Calculated properties

Compound, Symmetry, Case, Method, Remark, Result
4H-SiC, P63mc, "As on Si's site next to Si on C's site, in its lowest form at each charge", HSE06, not checked against measurements, "hydrostatic strain-induced shift in formation energy for charge state q = -1 at ΔV/V = -1.5%, with EF at the valence band maximum 446 meV; hydrostatic strain-induced shift in formation energy for charge state q = -1 at ΔV/V = +1.5%, with EF at the valence band maximum -438 meV; formation enthalpy change of the defect in charge state -1 with -2% equibiaxial strain in the (001) plane, Fermi energy at the valence-band edge 810 meV; formation enthalpy change of the defect in charge state -1 with +2% equibiaxial strain in the (001) plane, Fermi energy at the valence-band edge -1032 meV; formation enthalpy change of the defect in charge state -1 with uniaxial loading along [100] to -1% strain, preferred orientation, Fermi energy at the valence-band edge 68 meV; formation enthalpy change of the defect in charge state -1 with uniaxial loading along [100] to +1% strain, preferred orientation, Fermi energy at the valence-band edge -307 meV"
rutile germanium(IV) oxide, No. 136, "gallium-hydrogen pair (Ga_Ge–H_i), energetically preferred configuration in each charge state", HSE06, not checked against measurements, "hydrostatic strain-induced shift in formation energy for charge state q = 0 at ΔV/V = -1.5% 121 meV; hydrostatic strain-induced shift in formation energy for charge state q = 0 at ΔV/V = +1.5% -119 meV; E_form(ε_biax = -2%) − E_form(ε_biax = 0), (001) plane, q = 0 226 meV; E_form(ε_biax = +2%) − E_form(ε_biax = 0), (001) plane, q = 0 -212 meV; strain-induced shift in formation energy for the lowest-energy defect orientation, uniaxial stress along [100], -1% strain, q = 0 -7 meV; strain-induced shift in formation energy for the lowest-energy defect orientation, uniaxial stress along [100], +1% strain, q = 0 -65 meV"
hexagonal lanthanum sesquioxide, No. 164, "germanium-oxygen pair (Ge_La–O_i), energetically preferred configuration in each charge state", HSE06, not checked against measurements, "hydrostatic strain-induced shift in formation energy for charge state q = -1 at ΔV/V = -1.5%, with EF at the valence band maximum 88 meV; hydrostatic strain-induced shift in formation energy for charge state q = -1 at ΔV/V = +1.5%, with EF at the valence band maximum -99 meV; formation enthalpy change of the defect in charge state -1 with -2% equibiaxial strain in the (001) plane, Fermi energy at the valence-band edge -286 meV; formation enthalpy change of the defect in charge state -1 with +2% equibiaxial strain in the (001) plane, Fermi energy at the valence-band edge 29 meV; formation enthalpy change of the defect in charge state -1 with uniaxial loading along [100] to -1% strain, preferred orientation, Fermi energy at the valence-band edge -67 meV; formation enthalpy change of the defect in charge state -1 with uniaxial loading along [100] to +1% strain, preferred orientation, Fermi energy at the valence-band edge -20 meV"
hafnium zirconate, No. 7, "fluorine-scandium pair (F_O–Sc_Hf), chemically ordered alloy, most stable configuration at every charge state", HSE06, not checked against measurements, "hydrostatic strain-induced shift in formation energy for charge state q = -2 at ΔV/V = -1.5%, with EF at the valence band maximum 92 meV; hydrostatic strain-induced shift in formation energy for charge state q = -2 at ΔV/V = +1.5%, with EF at the valence band maximum -114 meV; formation enthalpy change of the defect in charge state -2 with +2% equibiaxial strain in the (001) plane, Fermi energy at the valence-band edge -83 meV; strain-induced shift in formation energy for charge state q = -2 with EF at the valence band maximum, uniaxial stress along [100], ε = -1% -50 meV; strain-induced shift in formation energy for charge state q = -2 with EF at the valence band maximum, uniaxial stress along [100], ε = +1% 42 meV"
cubic boron monoarsenide, No. 216, "substitutional chromium impurity at the boron site (Cr_B), energetically preferred configuration in each charge state", HSE06, not checked against measurements, "hydrostatic strain-induced shift in formation energy for charge state q = 0 at ΔV/V = -1.5% 220 meV; hydrostatic strain-induced shift in formation energy for charge state q = 0 at ΔV/V = +1.5% -216 meV; formation energy relative to the unstrained crystal at -2% biaxial strain in the (001) plane, most stable orientation, defect charge 0 312 meV; formation energy relative to the unstrained crystal at +2% biaxial strain in the (001) plane, most stable orientation, defect charge 0 -561 meV; strain-induced shift in formation energy for the lowest-energy defect orientation, uniaxial stress along [110], -1% strain, q = 0 62 meV; strain-induced shift in formation energy for the lowest-energy defect orientation, uniaxial stress along [110], +1% strain, q = 0 -206 meV"
cubic scandium sesquioxide, No. 206, "aluminum-fluorine pair (Al_Sc–F_O), energetically preferred configuration in each charge state", HSE06, the supercell may bias an open shell's anisotropy; not checked against measurements, "hydrostatic strain-induced shift in formation energy for charge state q = 0 at ΔV/V = -1.5% -96 meV; hydrostatic strain-induced shift in formation energy for charge state q = 0 at ΔV/V = +1.5% 87 meV; formation energy relative to the unstrained crystal at -2% biaxial strain in the (001) plane, most stable orientation, defect charge 0 -158 meV; strain-induced shift in formation energy for the lowest-energy defect orientation, uniaxial stress along [110], -1% strain, q = 0 -52 meV; strain-induced shift in formation energy for the lowest-energy defect orientation, uniaxial stress along [110], +1% strain, q = 0 6 meV"